Computed values

With ωB97X-D3(BJ), we obtain for gaseous IrMeF⁺ (singlet, rearranged, cation of: fluoro(methyl)iridium) a r(Ir-C) of 1.709 Å and a r(Ir-F) of 1.807 Å.
Calculations on the RuO₂/AlN/RuO₂ stack in short circuit ((0001)-oriented wurtzite film, O-terminated (101) electrodes) (8 cation planes thick, rutile RuO2 strained to fit the film, single domain) with r2SCAN+rVV10 (remark: not checked against measurements; an electrode reconstructed; an interface reacted) yield a normalized out-of-plane polarization P/P_bulk in the middle of the film of 97 %.
Calculations on the reaction S(g) → S(surface) on S-covered Mo(100) at a coverage of 2.5 S atoms/nm², starting from the clean surface (0.79 nm² cell) with RPBE//r2SCAN+rVV10 (remark: r2SCAN+rVV10 missed its lab check; r2SCAN+rVV10's magnetism here may be an artefact) yield an average ΔE of reaction over the coverage range from zero to the present coverage of -6.17 eV.
With DD-PBE0 on r2SCAN geometries, we obtain for an extra Al atom in amorphous WO3 (charge +3, mean over cells) (remark: not checked against measurements; a learned potential made the glass; a lower path may be missing) an overall barrier to travel 10 Å from the most stable position of 2.98 eV.